Computed values

PBEsol+DMFT at 600 K run on Br1 Mn1 Y1 [P-3m1], double counting: following, kelvin: 600 finished: magnetic-ion character at the poorer band edge in DMFT, set to 0 if gapless or if a wide band determines the gap = 0.0 %
PBEsol+DMFT at 600 K with a fixed double counting run on Heusler Co2MnSi, double counting: fixed, kelvin: 600 finished: magnetic-ion character at the poorer band edge in DMFT, set to 0 if gapless or if a wide band determines the gap = 0.0 %
PBEsol+DMFT at 600 K with a fixed double counting run on LuCo5Pd4 [I4/mmm], double counting: fixed, kelvin: 600 finished: magnetic-ion character at the poorer band edge in DMFT, set to 0 if gapless or if a wide band determines the gap = 0.0 %
PBEsol+DMFT at 600 K with a fixed double counting run on Fe3 Mo2 Nb2 [P6/mmm], double counting: fixed, kelvin: 600 finished: magnetic-ion character at the poorer band edge in DMFT, set to 0 if gapless or if a wide band determines the gap = 0.0 %
PBEsol+DMFT at 600 K run on tetragonal spinel Mn3O4, double counting: following, kelvin: 600 finished: magnetic-ion character at the poorer band edge in DMFT, set to 0 if gapless or if a wide band determines the gap = 61 %, average long-lived magnetic moment of the Mn atoms from DMFT = 4.2 Bohr magnetons
PBEsol+DMFT at 600 K with a fixed double counting run on L10 Ni2FeGa, double counting: fixed, kelvin: 600 finished: magnetic-ion character at the poorer band edge in DMFT, set to 0 if gapless or if a wide band determines the gap = 0.0 %
PBEsol+DMFT at 600 K run on ordered CrBr0.5Cl1.5 [Pm], double counting: following, kelvin: 600 finished: magnetic-ion character at the poorer band edge in DMFT, set to 0 if gapless or if a wide band determines the gap = 75 %, average long-lived magnetic moment of the Cr atoms from DMFT = 4.0 Bohr magnetons
PBEsol+DMFT at 600 K run on CuCrF6 [R-3], double counting: following, kelvin: 600 finished: magnetic-ion character at the poorer band edge in DMFT, set to 0 if gapless or if a wide band determines the gap = 77 %
PBEsol+DMFT at 600 K run on Sr2CrO3 [Immm], double counting: following, kelvin: 600 finished: magnetic-ion character at the poorer band edge in DMFT, set to 0 if gapless or if a wide band determines the gap = 58 %
PBEsol+DMFT at 600 K with a fixed double counting run on D03 Fe3Ga [Fm-3m], double counting: fixed, kelvin: 600 finished: magnetic-ion character at the poorer band edge in DMFT, set to 0 if gapless or if a wide band determines the gap = 0.0 %, average long-lived magnetic moment of the Fe atoms from DMFT = 1.6 Bohr magnetons
PBEsol+DMFT at 600 K run on Co1 Ni1 O3 [R-3m], double counting: following, kelvin: 600 finished: magnetic-ion character at the poorer band edge in DMFT, set to 0 if gapless or if a wide band determines the gap = 0.0 %
PBEsol+DMFT at 600 K run on Li1 Mn1 P1 [Pnma], double counting: following, kelvin: 600 finished: magnetic-ion character at the poorer band edge in DMFT, set to 0 if gapless or if a wide band determines the gap = 49 %